Computed values

According to r2SCAN+rVV10, the (110) surface of ThAu2In in Fm-3m has a surface energy of 1.30 J/m2. According to r2SCAN+rVV10, Ge1 Se3 Tl2 in P-1, No. 2 has a cell volume per atom of 29.0 Å³/atom. According to r2SCANh, Ba15MgTe8O40 in P1 has a net magnetic moment μ of 0.00 Bohr magnetons per atom. At the r2SCAN meta-GGA level, zirconium selenide (Zr<sub>2</sub>Se) in P6<sub>3</sub>/mmc, No. 194 shows a calculated band gap of 0.00 eV. At the r2SCAN+rVV10 level, intermetallic LaGaBi<sub>2</sub> in P6/mmm, No. 191 shows a mass per unit volume of 8.89 g/cc, an E<sub>compound</sub> − E<sub>competing</sub> phases of -18 meV atom⁻¹, a cohesion energy of 3.77 eV per atom and a DOS at the Fermi level of 0.26 per eV per atom. According to r2SCAN meta-GGA, LuTiSi in P4/nmm has a net magnetic moment μ of 0.17 Bohr magnetons per atom. At the r2SCAN meta-GGA level, the Ca2LaRuO6(010) surface in Pc shows a surface energy of 1.14 J/m2. At the r2SCAN meta-GGA level, Ga1 H1 Si1 Sr1 in P3m1, No. 156 shows a formation energy per atom of -0.51 eV per atom. At the r2SCAN meta-GGA level, intermetallic VTc in Pm-3m, No. 221 shows a mass per unit volume of 9.10 g/cc, an E<sub>compound</sub> − E<sub>competing</sub> phases of -97 meV atom⁻¹, a cohesion energy of 5.90 eV per atom and a DOS at the Fermi level of 0.32 per eV per atom. According to r2SCAN meta-GGA, interstitial C in SrMg5Ge2 in Immm has a single-atom carbon binding energy in the host of -1.11 eV, a ΔV on adding one C atom of 6.2 Å3 and a difference in total cell magnetic moment (with minus without one interstitial C atom) of 0.00 μ_B. According to r2SCAN meta-GGA, the (001) surface of CaLa4N4 in I4/m has a surface energy of 0.63 J/m2. At the r2SCAN meta-GGA level, the (021) face of intermetallic HfPtZn in Cmcm, No. 63 shows a surface energy of 1.91 J/m2. At the the study of a defect in HSE06 (with r2SCAN's lattice and size correction) level, the Cl<sub>O</sub> defect in bismuth molybdenum oxide (Bi<sub>10</sub>Mo<sub>3</sub>O<sub>24</sub>) in C2, No. 5 shows a HSE06 donor ionization energy of 1.55 eV, a HSE06 acceptor ionisation energy of the defect, measured from the top of the valence band of 3.03 eV and a deepest defect level from the nearest band edge (HSE06) of 1.55 eV. At the r2SCAN meta-GGA level, Ag2ZrTeO6 in R-3 shows a formation energy per atom of -1.60 eV per atom. At the r2SCAN meta-GGA level, platinum silver fluoride (Pt<sub>39</sub>Ag<sub>26</sub>F) in R3, No. 146 (spin-unpolarized) shows a mass per unit volume of 16.52 g/cc, a cohesion energy of 4.53 eV per atom and a DOS at the Fermi level of 0.723 per eV per atom. According to r2SCAN+rVV10, intermetallic V<sub>2</sub>Ru in I4/mmm, No. 139 has a cell volume per atom of 13.1 Å³/atom.